* surface step Ta(CH3)3Cl2* + Al(CH3)2* → Ta(CH3)3Cl* + Al(CH3)2Cl* on the aluminum-terminated (110) face of Al3Ta: r2SCAN+rVV10//rev-vdW-DF2 (remark: this method puts whole depositions too far uphill; an adsorbed state has a lower form, perhaps behind a barrier) reaction energy (each species adsorbed separately) -2.38 eV
* the reaction NiO(Cp)* → NiO* + (Cp)* on Ni(111): optB88-vdW//rev-vdW-DF2 (remark: this method puts whole depositions too far uphill) reaction energy (each species adsorbed separately) 0.24 eV
* N(CH3)2(a) → CH3NCH2(a) + H(a) on the Rh(111) facet: r2SCAN+rVV10//rev-vdW-DF2 (remark: not checked against measurements; the slab's lower magnetic state isn't used) reaction energy (each species adsorbed separately) -0.35 eV
* loss of one H atom from adsorbed CH2OH to the surface, forming HCHO* and H*, on Al-terminated CuAl2(001) (θ phase): r2SCAN+rVV10//rev-vdW-DF2 (remark: not checked against measurements) reaction energy (each species adsorbed separately) -1.15 eV
* the reaction CH3NH* → CH3* + NH* on Ru(10-11): rev-vdW-DF2 (remark: not checked against measurements) reaction energy (each species adsorbed separately) -1.00 eV
* CCCHCHCC(ads) → CHCHCC(ads) + C2(ads) on Mo(321): rev-vdW-DF2 (remark: not checked against measurements) reaction energy (each species adsorbed separately) -0.43 eV
* methylated a-SiO2 slab modeling SiOCH, bearing 2.8 Si-CH3 groups and 1.4 OH groups per nm², reaction OH* + Hhfac → hfac* + H2O (Hhfac = hexafluoroacetylacetone (enol)), 1.45 nm² supercell: HSE06-D3(BJ)//r2SCAN+rVV10 (remark: not checked against measurements; one patch of a glass that a learned potential made; the slab may have a lower form) reaction energy (from the separated reactants to the adsorbed products) 0.03 eV, reaction energy (from the separated reactants to the separated products) 0.20 eV, desorption energy of the gaseous product 0.17 eV
* reaction Ti(CH3NCH2)(N(CH3)2)* → Ti(N(CH3)2)* + CH3NCH2* on Si-terminated C54-TiSi2(111): rev-vdW-DF2 (remark: this method puts whole depositions too far uphill) reaction energy (each species adsorbed separately) -0.22 eV
* clean tungsten (110) surface, reaction MoCl5 → MoCl4* + Cl* at a full inhibitor layer of dichlorodimethylsilane (bound by SiMe2Cl2 → SiC2H6* + 2 Cl*; 2.0 per nm²), less one molecule per cell,, 1.48 nm² supercell: r2SCAN+rVV10 (remark: not checked against measurements; the inhibitors move aside, over an unknown barrier) reaction energy (from the separated reactants to the adsorbed products) -6.39 eV
* the reaction CHNH2* → NH2* + CH* on Si-terminated MnP-type RhSi(011) (axes b < a < c): RPBE//rev-vdW-DF2 (remark: not checked against measurements) reaction energy (each species adsorbed separately) -0.08 eV
* Si(100)-(2×1), with one Cl on each dimer atom, etch step (*Si)2GeCl2 → the surface without it + GeCl2(g) (GeCl2 leaving; once the site has reacted with 1 Cl2; Ge in place of the reacting Si atom), 1.18 nm² cell: r2SCAN+rVV10 (remark: not checked against measurements; includes the strain of a crowded layer) reaction energy (to the adsorbed products, before desorption) 0.40 eV
* reaction cyclo[CH2CH2CH2CH2CHCH]* → cyclo[CH2CH2CH2CHCHCH]* + H* on Al-terminated RuAl(100): rev-vdW-DF2 (remark: not checked against measurements) reaction energy (each species adsorbed separately) -0.08 eV
* OH-terminated amorphous Ta2O5 (4.7 OH nm⁻²), reaction O-H* + Ru(acac)3 → O-Ru(acac)2* + Hacac (Ru(acac)3 = tris(acetylacetonato)ruthenium), 1.27 nm² supercell: optB88-vdW//r2SCAN+rVV10 (remark: not checked against measurements; one patch of a glass that a learned potential made; the slab has a lower form) reaction energy (from the separated reactants to the adsorbed products) -1.74 eV, reaction energy (from the separated reactants to the separated products) 0.10 eV, desorption energy of the gaseous product 1.84 eV
* bare TiN(100), reaction [C2H6N]* + Ru(dmbd)(CO)3 → [C2H6N]Ru(dmbd)(CO)2* + CO (Ru(dmbd)(CO)3 = tricarbonyl(2,3-dimethylbutadiene)ruthenium) at a full inhibitor layer of bis(dimethylamino)dimethylsilane (bound by SiMe2(NMe2)2 → SiC4H12N* + C2H6N*; 1.1 per nm²), 1.78 nm² cell: optB88-vdW//r2SCAN+rVV10 (remark: not checked against measurements) reaction energy (from the separated reactants to the separated products) 0.58 eV
* CH2C(O)N(a) → CH2CN(a) + O(a) on the Cu(111) facet: RPBE//rev-vdW-DF2 (remark: not checked against measurements) reaction energy (each species adsorbed separately) 0.00 eV
* amorphous Si3N4 with 4.3 NH2 and 4.3 NH per nm², reaction N-H* + WOCl4 → N-WCl4(OH)*, 1.16 nm² cell: HSE06-D3(BJ)//r2SCAN+rVV10 (remark: not checked against measurements; its edge-sharing tetrahedra may be unusually reactive; one patch of a glass that a learned potential made; other bonds change too; the slab has a lower form) reaction energy (from the separated reactants to the adsorbed products, with the surface annealed) -1.90 eV